Simulation summary

With HSE06-D3(BJ)//r2SCAN+rVV10 with a CCSD(T) cluster correction, we obtain for the etch step (*Si)3SiBr + MeOH(g) → (*Si)3Si(OCH3) + HBr(g) (MeOH replacing Br) on Si(111), with one Br on each top Si atom (1.15 nm² cell) (remark: not checked against measurements) an energy of adsorption before reaction (negative = favourable) of -0.22 eV, a reaction energy from separated reactants to separated products of 0.13 eV, an energy of the adsorbed products relative to the separated reactants of -0.09 eV and an energy required to desorb the volatile reaction product of 0.22 eV.